First-principles data

[DFT-PBE] AlBP2 (space group P3m1, trigonal): calculated band gap = 0.38 eV